Calculated properties

At the DFT (PBEsol) level, Cd5S2Se2Te (I-4m2) (uniaxial strain ε = -3% along [001]) (remark: without LO-TO splitting) shows an ω_max(Γ) of 269 cm⁻¹.
At the DFT (LDA) level, CdI2-type hafnium diselenide ((0001) in-plane biaxial strain of +1%) shows a lowest zone-center optical phonon frequency (negative if imaginary) of 96.47 cm⁻¹.